Compound  Space group  System  Theory  Remark  Result
1T-TaS2  #164  I at the S position, 25% I substitution  HSE06 hybrid DFT  -  electronic DOS in a window of about ±0.4 eV centered on the Fermi energy 0.418 states/eV per atom
In3Ga4P5As2  #8  neutral P-on-As antisite defect (next to 1 Ga and 3 In), periodic cell with 42 atoms  r2SCAN meta-GGA  -  avg. 1NN radial relaxation around the defect (+ outward, − inward) -0.061 angstrom; largest displacement magnitude among host-lattice atoms 0.062 angstrom
Zr3NbCo8  #160  Ta at the Zr position (next to 12 Co, 1 Nb and 3 Zr), 16.7% Ta substitution  DFT (PBEsol)  -  electronic DOS in a window of about ±0.4 eV centered on the Fermi energy 1.318 states/eV per atom
Ca2Ag(100) slab  #140  slab thickness = 14.8 Å  DFT-LDA  -  work function Φ 1.51 eV
Mg3Ge2  P43212  (100) surface, 8.0 Å film  DFT-LDA  -  work function Φ 3.98 eV
VHf2SeS5  #8  -  HSE06 hybrid DFT  -  net spin moment 0.11 μ_B/atom
Hf2TaGe6  C222  (001) surface, 13.8 Å film  HSE06 hybrid DFT  -  work function Φ 3.83 eV
CuAgGa4As2Te4  #21  -  HSE06 hybrid DFT  -  computed electronic band gap 0.70 eV
Ca2Co4Ga5Ge  Cm  middle pair  HSE06 hybrid DFT  doubtful: it includes the strain energy of another functional's geometry  pair association energy (negative favors association) -0.111 eV
Co2AlSi2  #164  Mn at the Co position, 1/12 substitution  HSEsol  -  electronic DOS in a window of about ±0.4 eV centered on the Fermi energy 0.288 states/eV per atom
Cd2OS(110) slab  #122  slab thickness = 7.7 Å  DFT-LDA  -  computed E_g (direct) 0.940 eV
Cr31Sb  I-4m2  -  r2SCAN meta-GGA  -  lattice parameter along the a axis 9.055 angstrom; lattice parameter c 9.144 angstrom